a free-standing (110) film of 4 cation layers cut from tetragonal (P42/nmc) HfO2, indexed on a 3.6 × 3.6 × 5.2 Å cell, with 2 H2O taken up on each face per 26 Å² cell | HSE06 on r²SCAN+rVV10 geometries (remark: not checked against measurements; sensitive to the arrangement of H; the k-mesh can miss a band edge) | χ (bulk CBM, two-surface average): 0.29 eV